When one Ti atom on free-standing monolayer 1T-HfS2 with two S vacancies, one in each face and as close as they can be is calculated with rev-vdW-DF2 on r²SCAN+rVV10 geometries (remark: the same calculation in r2SCAN+rVV10 missed its lab check), the adsorption energy at the most stable site, relative to the isolated atom (positive = bound) is 5.18 eV and the energy at the most stable site relative to an adatom on the pristine sheet is -0.48 eV.

We ran r²SCAN ΔSCF on r²SCAN+rVV10 geometries on an F atom (in F4W; bonded to W) of the adsorbed product of the step WF5* → WF4* + F* (earlier: WF6 dissociates at its bond to F) on pristine Mo(110) (coverage 0.89 per nm²) (remark: its lab check passed, but had no case like this; the product may have lower forms) and found that its F 1s BE (vs. EF, one-point calibration to experiment) is 684.69 eV.

We ran ωB97M-V/SMD//B3LYP-D4 with no outer waters on the aqueous conversion of [B(H2PO4)(OH)2] (trigonal planar, singlet, ligand bound by 1 phosphoryl O, protonated at phosphoryl O ×2) to [B(H2PO4)(OH)2(H2O)] (tetrahedral, singlet, ligand bound by 1 phosphoryl O, protonated at phosphoryl O ×2) (balanced by liquid water; ligand, in any protonation state: phosphate) (remark: not checked against measurements) and found that its standard free energy change ΔG° at 25 °C is 24.2 kJ mol⁻¹.

We ran r²SCAN on r²SCAN+rVV10 geometries on a Br atom (in Br3Hf; bonded to Hf; accepting an H bond from O; one of 3 alike) of the adsorbed product of the step O-H* + HfBr4 → O-HfBr3* + HBr on silanol-terminated SiO2 (α-cristobalite, (101) face) with 4.9 single ≡Si–OH sites per nm² (coverage 0.61 per nm²) (remark: the product may have lower forms) and found that its initial-state Bader charge of Br (no core hole) is -0.59 e, its final-state partial charge on Br from Bader analysis, including the charge of the core hole is 0.11 e, its adsorbate Bader electron gain in the core-hole state (overstates charge transfer) is 0.15 and its spread of the Br 3d5/2 initial-state shifts across like atoms (highest minus lowest) is 0.43 eV.

When the reaction H2O* + Br* → HBr* + OH* on Si-terminated hexagonal MoSi2(10-11) is calculated with r²SCAN+rVV10//rev-vdW-DF2 (remark: not checked against measurements; the surface itself rearranges), the energy change of the surface reaction, each species adsorbed on its own is 0.49 eV.

When RuO4 adsorbed on a full inhibitor layer of acetylacetone (enol) (bound by Hacac → C5H7O2* + ½ H2; 2.5 per nm²) on bare Ru(0001) surface (1.57 nm² cell) is calculated with optB88-vdW//r²SCAN+rVV10 (remark: not checked against measurements; its electronic state is in doubt), the energy change on adsorption of the intact molecule (negative if bound) is -1.56 eV.

When the reaction SiCl2(g) + Cl* → SiCl3* (insertion in a surface bond) at a surface Si atom on Cl-covered Si(110) (1.25 nm² cell) is calculated with transition-state theory on HSE06-D3(BJ)//r²SCAN+rVV10 (remark: not checked against measurements; includes the strain of a crowded layer), the log k (base 10, s⁻¹) referenced to the adsorbed state, T = 800 °C is 5.3 and the log k (base 10, s⁻¹) referenced to the adsorbed state, T = 1000 °C is 6.2.

When Sb_Si in NbSi2(10-12) (Si termination, depth 0.4 Å) is calculated with rev-vdW-DF2, the h_Sb above the clean-surface top atomic plane is 0.09 Å, the deviation of the antimony atom from the regular lattice position is 0.48 Å, the nearest-neighbor Sb–Si distance is 2.80 Å, the nearest-neighbor Sb–Nb distance is 2.90 Å, the Sb Bader charge is -0.29 e and the largest atomic displacement in the host lattice is 0.04 Å.

We ran r²SCAN-D4/SMD//B3LYP-D4 on aqueous Si–N bond hydrolysis in the silicon nitride model cluster Si(NHSiH3)2(NH2)-NH2 with assistance from H2PO4⁻ (3 further explicit waters, etchant at 1 mol/L, associative path) (remark: this method missed its lab check; ωB97M-V's Si-N barriers are far below those from measured etch rates) and found that its overall free-energy barrier ΔG‡ (25 °C, largest climb from the reactants or any earlier minimum) is 52.9 kJ mol⁻¹ and its log10 of the Eyring rate constant per bond (s⁻¹) at 25 °C and 1 M etchant is 3.5.

We ran HSE06 on r²SCAN geometries on an O atom (bonded to 2 In, 1 Ga and 1 Zn at 1.88 to 2.22 Å) in a-InGaZnO4 (cooling rate 270 K/ps) (defect-free, quenched sample 8) (remark: such values missed their lab check; a learned potential made the glass) and found that its C_Q (e²qQ/h) of ¹⁷O is -3.83 MHz.

When gaseous SnH2F (name: fluorodihydridotin) is calculated with binary-encounter-Bethe (BEB) theory on Hartree-Fock orbitals with an ωB97M-V threshold (remark: not checked against measurements), the electron-impact ionisation rate coefficient for Maxwellian electrons at kT = 2 eV is 2e-16 m³/s, the electron-impact ionisation rate coefficient for Maxwellian electrons at kT = 3 eV is 1.4e-15 m³/s, the electron-impact ionisation rate coefficient for Maxwellian electrons at kT = 5 eV is 8.1e-15 m³/s and the electron-impact ionisation rate coefficient for Maxwellian electrons at kT = 10 eV is 4e-14 m³/s.

We ran r2SCAN meta-GGA on a hafnium interstitial in monoclinic HfO2 (net spin 1 μB at charge +1 and 0 μB at charge 0, in a metastable form at charge 0) (remark: one vibration describes it poorly; such barriers missed their lab check, and real ones can be far lower) and found that its classical electron-capture energy barrier from the crossing of the configuration-coordinate curves, initial charge +1 is 0.00 eV and its Marcus-theory energy barrier to electron capture, initial charge +1 is 0.00 eV.

We ran ωB97X-D3(BJ) on gaseous Ga(EtCp)Me2⁺ (doublet, rearranged, cation of: (ethylcyclopentadienyl)dimethylgallium) and found that its shortest Ga–C distance is 1.937 Å.

When non-centrosymmetric orthorhombic HfO2 (Pca2_1) with a cation-site Y fraction of 12.5%, a compensating O-site vacancy fraction of 3.12% and dopant clustering on adjacent sites (stress-free, Hf28Y4O62 cell, single domain, axis 1 the long one and 3 along the polarization as counted from fluorite) is calculated with r2SCAN meta-GGA (remark: not checked against measurements), the e31 is 0.41 C/m², the e32 is -1.19 C/m², the e15 is 0.20 C/m² and the e24 is 0.79 C/m².

We ran r²SCAN+rVV10 on the reaction Al(CH3)3(g) + H* → Al(CH3)2* + CH4(g) (exchange with a surface group; the molecule's C atom bonds to the surface group's H atom, and the rest of the molecule stays on the surface) at a surface Ga atom on H-passivated GaN(0001) (H on three top atoms in four, 1.05 nm² cell) (remark: not checked against measurements; other bonds change too) and found that its activation barrier from the start of the path is 1.79 eV, its transition-state energy relative to the separated reactants is 0.34 eV and its reverse barrier from the adsorbed products is 2.07 eV.

We ran GGA-PBEsol on (Sr, Zr)-codoped w-AlN with Sr on 8.33% and Zr on 8.33% of cation sites (stress-free, one quasi-random Al40Sr4Zr4N48 cell) (remark: not checked against measurements) and found that its lattice parameter a is 3.225 Å and its c is 5.092 Å.